DFT results

Crystal; Space group; Method; Result
Rb2MgMnBr6; R-3m, #166; r2SCAN+U+rVV10; "dNN(Mg–Br) 2.64 Å; dNN(Mn–Br) 2.66 Å; dNN(Rb–Br) 3.74 Å"
Tl4UTe5; I4/m, #87; r2SCAN+rVV10; "magnetisation μ0M 0.059 T; spin polarisation at the Fermi level 28 %"
C40H26K2O8; C2/c; hybrid DFT (HSE06); theoretical band-gap energy 3.35 eV
Ba2BiCoO5; Cmc2_1, #36; r2SCAN+U; E_f -2.04 eV per atom
Cu3Ge; Imm2, #44; DFT (r2SCAN); "imaginary part of the interband dielectric function at 0.5 eV 24; imaginary part of the interband dielectric function at 0.75 eV 35; imaginary part of the interband dielectric function at 1 eV 43; imaginary part of the interband dielectric function at 1.25 eV 32; imaginary part of the interband dielectric function at 1.5 eV 27; imaginary part of the interband dielectric function at 2 eV 22"
NaBe2GaCl6; C2/c, #15; DFT (r2SCAN); theoretical Eg (direct) 4.68 eV
RbPdPS4; I4/mcm; r2SCAN+rVV10; "dNN(P–S) 2.05 Å; dNN(Pd–S) 2.33 Å; dNN(Rb–S) 3.41 Å"
Ni3Mn2Ti(PO4)6; P1, #1; r2SCAN+U; maximum local spin magnetic moment μ_spin within a sphere 3.50 μB
Au(HF2)F4; C2; r2SCAN+rVV10; E_f -1.16 eV per atom
Ti5Si2Te2; Cmce; DFT (r2SCAN); Fermi-level DOS including spin-orbit effects 0.44 per eV per atom
Rb2CO3; P2_1/c, #14; DFT (r2SCAN); "Rb 4p electron count per atom (filled states) 6.0; normalized first moment of the occupied Rb 4p projected density of states about the VBM -9.77 eV; C 2p electron count per atom (filled states) 1.4; normalized first moment of the occupied C 2p projected density of states about the VBM -5.60 eV; O 2p electron count per atom (filled states) 4.9; normalized first moment of the occupied O 2p projected density of states about the VBM -2.78 eV"
Fr5AgO2Te; P4/mmm, #123; r2SCAN with spin–orbit coupling; r2SCAN band gap with spin-orbit coupling 1.02 eV
Sc3Ni2Sn4; C2/m, #12; DFT (r2SCAN); "imaginary part of the interband dielectric function at 3 eV 16; imaginary part of the interband dielectric function at 5 eV 9.8"
YNb2Ge2; I4/mmm, #139; DFT (r2SCAN); atomic volume 19.6 A^3/atom
CsSr2BiO5; Immm, #71; DFT (r2SCAN); "hole eff. mass (b direction) 1.9 mₑ; mh* (∥ c) 6.8 mₑ; a-axis hole effective mass 9.9 mₑ"
TaS3; P2_1/m, #11; r2SCAN+rVV10; "N_5d(EF) of Ta in states/(eV·Ta atom) 0.41; N_3p(EF) of S in states/(eV·S atom) 0.14"
La2Pd6Ge; C2/m, #12; DFT (r2SCAN); "C44 20.7 GPa; C55 31.4 GPa; C66 40.8 GPa; C15 3.1 GPa; C25 -8.2 GPa; C35 3.0 GPa"
InGaCr2O6; R3, #146; r2SCAN+U; "Bader partial charge averaged over In sites 1.96 e; Bader partial charge averaged over Ga sites 1.99 e; Bader partial charge averaged over Cr sites 1.88 e; Bader partial charge averaged over O sites -1.28 e"
CaCo4As12; Im-3, #204; DFT (r2SCAN); "d ln M/d ln V 1.40; hydrostatic bulk modulus 116 GPa"
C13H15NO3; P-1, #2; r2SCAN+rVV10; incompressibility 13 GPa
RhPd9Cu2; P4/mmm; DFT (r2SCAN); incompressibility 182 GPa
Ag5Zn4Al; P4/mmm, #123; DFT (r2SCAN); "N_4d(EF) of Ag in states/(eV·Ag atom) 0.036; N_3d(EF) of Zn in states/(eV·Zn atom) 0.004; N_3p(EF) of Al in states/(eV·Al atom) 0.29"
ThAu2Hg; Fm-3m, #225; DFT (r2SCAN); "Bader partial charge averaged over Th sites 2.01 e; Bader partial charge averaged over Au sites -0.89 e; Bader partial charge averaged over Hg sites -0.22 e"
Ba2TiS4; Pnma; r2SCAN+rVV10; electron effective mass m* 1.30 mₑ